hybrid DFT (HSE06) predicts that Bi1 Mn2 O6 Tl1 [R3] has a largest magnitude of the magnetisation integrated over one Mn-centred atomic sphere of 4.01 Bohr magnetons. DFT (r2SCAN) gives Ta1 Ti1 [P2$_{1}$/m] a worst-axis resistivity scaling figure of merit ρ$_{0}$ × λ of 15.0 ×10⁻¹⁶ Ω m² and a current spin polarization of 7 %. r²SCAN+rVV10 predicts that C8H7BaNO5 [P-1] has a bulk modulus B of 31 GPa. r²SCAN+SOC predicts that C$_{15}$H$_{12}$ClFN$_{2}$O$_{5}$ [P$\bar{1}$] has an energy separation of the spin-split valence bands of 0.00 meV, a valence-band spin-splitting coefficient α of 0.00 eV Å, a spin splitting of the conduction band of 0.00 meV and a CB spin-splitting coefficient α of 0.00 eV Å. DFT (r2SCAN) gives La2 Rh5 Sb2 [P4/mmm] a per-atom electron population of the occupied Sb(5s) states of 1.4, a DOS-weighted average of E − E$_{F}$ over occupied Sb 5s states of -10.61 eV, a per-atom electron population of the occupied Sb(5p) states of 3.3 and a DOS-weighted average of E − E$_{F}$ over occupied Sb 5p states of -4.17 eV. DFT (r2SCAN) predicts that BaBe2H6 [C2/c] has an average QTAIM charge of Ba of 1.54 e, an average QTAIM charge of Be of 1.64 e and an average QTAIM charge of H of -0.80 e. r²SCAN+rVV10 gives Ge1 P1 Sb1 [Pm] an E$_{hull}$ of 82 meV per atom, an E$_{coh}$ of 3.40 eV/atom, a density of 4.90 g/cm³ and a spin-orbit-corrected formation energy per atom of 0.070 eV/atom. DFT (r2SCAN) gives In3 Pd2 Zr3 [P$\bar{6}$2m] a cell volume per atom of 20.5 Å3/atom. DFT (r2SCAN) predicts that Hf1 Li1 Na1 O3 [C2/c] has an average Bader volume of Na of 7.3 Å3, an average Bader volume of Li of 3.3 Å3, an average Bader volume of Hf of 10.1 Å3 and an average Bader volume of O of 15.4 Å3. r²SCAN+U gives Cr1 F4 Sr1 [I4/mcm] a per-atom electron population of the occupied Cr(3d) states of 4.3, an occupied Cr 3d band centre relative to the VBM of -1.08 eV, a per-atom electron population of the occupied F(2p) states of 5.7 and an occupied F 2p band centre relative to the VBM of -5.07 eV. r²SCAN+U+rVV10 predicts that Cl8 Cs1 Cu1 Mn2 [P$\bar{3}$] has a m$_{e}$* (∥ ab) of 2.6 m0 and a m$_{e}$*[001] of 2.4 m0. DFT (r2SCAN) gives Fe3InSn5 [P6/mmm] a computed E$_{g}$^SOC of 0.00 eV. r²SCAN+rVV10 predicts that In2 Si1 Te1 [I$\bar{4}$2d] has a closest In–Si contact distance of 2.57 angstrom and a closest In–Te contact distance of 2.92 angstrom. DFT (r2SCAN) gives Ir1 Nb2 V1 [Ama2] an energy width ΔE of the hyperbolic window of 0.00 eV and a mean ε2 over 800–2500 nm (interband only, no Drude term) of 63. DFT (r2SCAN) predicts that NbFe2Ni [P4/mmm] has a total magnetic moment per atom of 0.71 μB/atom. DFT (r2SCAN) predicts that Na2 Ni1 S1 Se1 [Cmc2$_{1}$] has an average Bader volume of Na of 9.7 Å3, an average Bader volume of Ni of 16.1 Å3, an average Bader volume of Se of 33.5 Å3 and an average Bader volume of S of 30.3 Å3. r²SCAN+U predicts that Ce2Ti2SiO9 [C2/m] has a cell volume per atom of 12.3 Å3/atom. DFT (r2SCAN) gives BaAu2In2 [Pnma] a C11 of 92.0 GPa, a C12 of 38.1 GPa, a C13 of 48.9 GPa, a C22 of 90.4 GPa, a C23 of 51.2 GPa and a C33 of 74.5 GPa. DFT (r2SCAN) gives Au5 Pt1 [Cmmm] a D(E$_{F}$) with spin-orbit interaction of 0.31 per eV per atom. r²SCAN shifted to the HSE06 gap gives Am3 Na1 O14 Sb2 Ti2 [C2/m] a computed onset energy in excess of the band gap E$_{g}$ of 0.17 eV, a direct absorption onset at α = 10 μm⁻¹ of 2.53 eV, a direct contribution to the absorption coefficient at 589 nm of 0.00 per μm and a limiting efficiency of a 0.5-micrometre-thick solar cell based on the direct absorption spectrum of 14.4 %. DFT (r2SCAN) predicts that Ge1 In1 Rh2 Sr1 [P4/nmm] has a ΔH$_{f}$ of -0.72 eV/atom. DFT (r2SCAN) gives NbVMoRu [F-43m] a R at λ = 450 nm of 64 %, a R at λ = 550 nm of 61 %, a R at λ = 633 nm of 63 % and a R at λ = 650 nm of 64 %. r²SCAN+rVV10 predicts that Ho6MnBi2 [P-62m] has an average Bader volume of Ho of 21.9 Å3, an average Bader volume of Mn of 34.0 Å3 and an average Bader volume of Bi of 41.8 Å3. DFT (r2SCAN) gives Sc2AgAu [P4/mmm] a worst-axis resistivity scaling figure of merit ρ$_{0}$ × λ of 11.0 ×10⁻¹⁶ Ω m². r²SCAN+rVV10 gives B12 H12 Mn1 [C2/m] a ΔH$_{f}$ of -0.20 eV/atom. DFT (r2SCAN) predicts that C1 Ta1 Zr1 [C2/m] has a worst-axis resistivity scaling figure of merit ρ$_{0}$ × λ of 20.5 ×10⁻¹⁶ Ω m². DFT (r2SCAN) gives F6 K1 Pu1 Tl2 [C2/m] a total magnetic moment per atom of 0.50 μB/atom. DFT (r2SCAN) gives Sc6 Se8 Y1 [Fm$\bar{3}$m] a Re(ε) at 633 nm of 0.30 and an imaginary permittivity ε″ at 633 nm of 1.2. DFT (r2SCAN) gives Cr2 V3 [I4/mmm] a R at λ = 450 nm of 56 %, a R at λ = 550 nm of 57 %, a R at λ = 633 nm of 57 % and a R at λ = 650 nm of 57 %. r²SCAN+U shifted to the HSE06 gap gives Ba2 Fe1 O6 Te1 [I4/mmm] a computed onset energy in excess of the band gap E$_{g}$ of 2.02 eV, a direct absorption onset at α = 10 μm⁻¹ of 4.42 eV, a direct contribution to the absorption coefficient at 589 nm of 0.00 per μm and a limiting efficiency of a 0.5-micrometre-thick solar cell based on the direct absorption spectrum of 0.9 %. DFT (r2SCAN) predicts that Y5Sn3P [P63/mcm] has a shear modulus μ of 46.0 GPa, a Young's modulus (Y) of 113 GPa, a Poisson ratio of 0.22, a density of 5.72 g/cm³, a B of 66.0 GPa and a Ranganathan–Ostoja-Starzewski anisotropy index of 0.31. r²SCAN+rVV10 predicts that F5 Mo1 O2 [Immm] has an electric field gradient V$_{zz}$ at Mo of 17.4 ×10²¹ V/m², an EFG asymmetry parameter η at the Mo site of 0.00, a magnitude of e²qQ/h at the Mo site of 9.24 MHz, a Mo NQR frequency ν$_{NQR}$ (highest line) of 2.77 MHz, an electric field gradient V$_{zz}$ at O of 14.2 ×10²¹ V/m² and an EFG asymmetry parameter η at the O site of 0.02.